First-principles data

Crystal	Space group	System	Theory	Mean distance to the nearest neighbour [Å]	Mean distance from the Al site to its 8 nearest neighbours [Å]
Al$_{2}$LaCu	F$\bar{4}$3m	using the Mg$_{2}$LaCu cell parameters	DFT (r2SCAN)	3.093	3.093